First-principles data

Crystal & Case & Method & Remark & Result \\
\hline
reduced-density amorphous SiO2 & one He atom, lowest-energy solute site in one amorphous cell, centred 3.17 Å from the nearest atom of the solute-free host, minimum solute–host separation r(He–O) = 3.17 Å & r2SCAN on r2SCAN+rVV10 geometries & not checked against measurements; the glass is a bond-switching model & gas insertion energy E_ins (w.r.t. the free gas, negative for binding) -0.01 eV \\
TaCl5 + HCOOH → Ta(HCOO)Cl4 + HCl TS (protolysis, gas phase) & singlet PES & ωB97X-D3(BJ) & - & magnitude of the imaginary vibrational frequency 177 cm^-1; sum of Hirshfeld atomic charges Σq over the fragment from reactant 1 0.04 e \\
wurtzite gallium nitride & V_Ga defect, charge -2, spin 1/2, about Cs symmetry, nucleus: Ga with 4 N at 1.92 to 1.95 Å, 1.93 Å from the atom with the most spin & DD-PBE0 on HSE06 geometries & the isotropic part lacks core polarization & Fermi contact term for ⁶⁹Ga -92.4 MHz; axial hyperfine coupling constant b of ⁶⁹Ga (with A∥ = a + 2b) 3.16 MHz \\
InGaZnO4 (amorphous, quench rate = 3 K/ps) & Zn atom (bonded to 5 O; to 4 O without the defect; 3.60 Å from the defect) at an O vacancy (charge +2; the missing O was bonded to 1 In, 1 Ga and 2 Zn; nearest metals Zn at 2.1 Å, Zn at 2.2 Å, Ga at 2.2 Å, In at 2.3 Å and Ga at 2.9 Å) & DFT (r2SCAN) & such values missed their lab check; a learned potential made the glass & C_Q(⁶⁷Zn) -22.8 MHz; quadrupolar asymmetry 0.45 \\
reaction Mo(CH2CHCH2)Cp(CO)2* → Mo(cyclo[CCHCHCHCH])(CH2CHCH2)(CO)2* + H* on Mo(110) precovered with 1.7 CH2CHCH2 per nm² & supercell area of 1.75 nm² & RPBE//rev-vdW-DF2 & - & ETS relative to the gas-phase reactant -0.29 eV; ΔΔE_TS (covered − clean, each vs. gas phase) 0.76 eV \\
clean Cu(111) surface & H2 adsorbed on a full inhibitor layer of pyrrole (bound by pyrrole → C4H4N* + ½ H2; 4.0 per nm²), 1.48 nm² supercell, gas pressure 10 Pa & transition-state theory on r2SCAN+rVV10 & this method missed its lab check on layers' densities and losses & base-10 logarithm of the equilibrium fractional coverage of the intact adsorbate at 250 °C, without reactions -7.1 \\
breakup of surface-bound HCN into surface-bound CH and N fragments on (021)-oriented, Si-terminated C49 TiSi2 (crystal axes chosen so that a < c < b) & - & rev-vdW-DF2 & this method missed its lab check & activation energy from the adsorbed reactant 0.76 eV; ETS relative to the gas-phase reactant -1.20 eV \\
gas-phase reaction Rh(acac)(C4H6) → Rh(C4H6) + acac & C4H6: butadiene, acac: acetylacetonato & a collision-limit estimate on CCSD(T)//PBE0-D3(BJ) & not checked against measurements & upper limit of log10 k∞ (k∞ in s⁻¹) at 200 °C -27.6; upper limit of log10 k∞ (k∞ in s⁻¹) at 300 °C -19.1; upper limit of log10 k∞ (k∞ in s⁻¹) at 400 °C -13.0 \\
hexagonal wurtzite ZnO with 4.17% oxygen deficiency in the form of uncompensated vacancies & fully relaxed Zn48O46 supercell & r2SCAN+rVV10 & this method missed its lab check & in-plane optical dielectric constant (perpendicular to c) 4.48; out-of-plane optical dielectric constant (parallel to c) 4.56 \\
TiI3 on the N/Ti-terminated (100) surface of TiN & - & r2SCAN+rVV10//rev-vdW-DF2 & the same calculation in rev-vdW-DF2 missed its lab check & adsorption energy (negative values indicate binding) -3.85 eV; formation energy relative to Ti(s), HI(g) and H2(g) -6.68 eV \\
charge-compensated In-doped tetragonal HfO2 (P42/nmc) with In on 18.8% of cation sites and vacancies on 4.69% of O sites & no applied stress, one SQS realization with cell contents Hf26In6O61 & DFT (PBEsol) & not checked against measurements; the tetragonal cell is distorted, and is tetragonal only on average & mean optical dielectric constant 5.09 \\
CHCNC adsorbed on Al/Ir-terminated IrAl(110) & - & rev-vdW-DF2 & this method missed its lab check & E_f [CH4(g)/NH3(g)/H2(g) reference] 5.38 eV \\
pair of neutral P and Ru atoms in vacuum & lowest unrestricted SCF solution located & scalar-relativistic r2SCAN & - & net number of unpaired spins at a separation of 1.1 Å 1; net number of unpaired spins at a separation of 1.2 Å 1; net number of unpaired spins at a separation of 1.3 Å 1; net number of unpaired spins at a separation of 1.4 Å 1; net number of unpaired spins at a separation of 1.5 Å 1; net number of unpaired spins at a separation of 1.6 Å 1 \\
cluster of 2 Sn atoms on Ta(110) & most stable isomer lying flat on the surface & r2SCAN+rVV10 & - & shortest Sn-Sn distance in the cluster 2.91 Å; minimum distance to surface Ta atoms 2.82 Å; Q_Bader of the cluster -0.63 e; Hirshfeld net spin population N↑ − N↓ of the cluster 0.0 Bohr magnetons; adhesion energy relative to the free cluster frozen in its supported geometry (positive = bound) 6.52 eV \\
bare Ru(0001) & C atom (bonded to H, 2 C and Ru, and to Ru of the surface; one of 2 alike) of intact adsorbed Ru(EtCp)2, coverage 0.99 per nm² & r2SCAN ΔSCF on r2SCAN+rVV10 geometries & its lab check passed, but had no case like this; at best metastable, as a reacted form is lower & carbon 1s electron binding energy below the Fermi level after calibration against a single experimental peak 284.90 eV \\
removal of one bromine atom from an isolated HfClBr2 molecule to leave HfClBr & - & r2SCAN-D4//ωB97X-D3(BJ) & not checked against measurements & bond strength (BDE, 0 K) 4.74 eV \\
the 180° domain wall on (100) in tetragonal BaTiO3 & at -3% biaxial strain across the polar axis & HSE06 on r2SCAN+rVV10 geometries & not checked against measurements & calculated band gap Eg (of a single domain, on the supercell's k-mesh) 3.47 eV; calculated band gap Eg (with the walls, on the supercell's k-mesh) 3.45 eV; E_VBM − E_VBM(single domain) 0.00 eV; conduction band edge energy referenced to the single-domain conduction band edge -0.02 eV \\
pair of neutral Rb and Bi atoms in vacuum & lowest unrestricted SCF solution located & scalar-relativistic ωB97M-V & unlike r2SCAN's & net number of unpaired spins at a separation of 2.4 Å 0.00 \\
hydroxylated α-Al2O3(0001) with 15.3 bridging OH/nm² & reaction O-H* + Ti(OiPr)4 → O-Ti(OiPr)3* + iPrOH (first ligand exchange), 1.37 nm² supercell & transition-state theory on ωB97M-V//r2SCAN+rVV10 & r2SCAN+rVV10 missed its lab check on barriers & log10[k(100 °C)/s⁻¹], starting from the adsorbed state -0.1; log10[k(200 °C)/s⁻¹], starting from the adsorbed state 2.6; log10[k(300 °C)/s⁻¹], starting from the adsorbed state 4.4; log10[k(400 °C)/s⁻¹], starting from the adsorbed state 5.6 \\
amorphous form of In2O3 & O atom (bonded to 3 In; to 4 In without the defect; 3.98 Å from the defect) at an O vacancy (charge +2; the missing O was bonded to 3 In; nearest metals In at 2.1 Å, In at 2.5 Å, In at 3.3 Å, In at 3.4 Å and In at 3.5 Å) & LAK on r2SCAN geometries & such values missed their lab check; a learned potential made the glass; includes a lasting rearrangement of the glass; the sign means little, as η is near 1 & NQCC C_Q for ¹⁷O -2.50 MHz \\
wet-etch step in which aqueous HF2⁻ cleaves the Si-Si bond of SiH2-SiH2 in the SiH2(SiH2)3 ring representing amorphous silicon & with 3 extra explicit water molecules and 1 M etchant, via an associative route & r2SCAN-D4/SMD//B3LYP-D4 & this method missed its lab check; no saddle was found, so a constrained structure stands in for it & ΔG‡(TS3) relative to separated reactants (Si–F formation + 2 H transfers, 25 °C) 39.5 kJ/mol \\
clean Ir(111) surface & C atom (in C6H18N3Si; bonded to 3 H and N; C-N 1.48 Å; one of 5 alike) of reacted SiH(NMe2)3 (split into C6H18N3Si (on Ir) and H (on Ir)), areal coverage of 0.98 per square nanometer & PBEsol ΔSCF on r2SCAN+rVV10 geometries & its lab check passed, but had no case like this; other products may be lower & carbon 1s electron binding energy below the Fermi level after calibration against a single experimental peak 285.38 eV \\
gaseous Y(OH)2⁻ & singlet, anion of: dihydroxoyttrium & ωB97X-D3(BJ) & - & yttrium–oxygen distance (centre to ligand) 2.040 Å; O–Y–O angle 119 deg \\
gas-phase ion-pair formation e⁻ + WOCl4(NCMe) → WCl4(NCMe)⁺ + O⁻ + e⁻ & NCMe: acetonitrile & B2GP-PLYP-D3(BJ)//ωB97X-D3(BJ) & not checked against measurements & thermochemical onset at 0 K 11.95 eV \\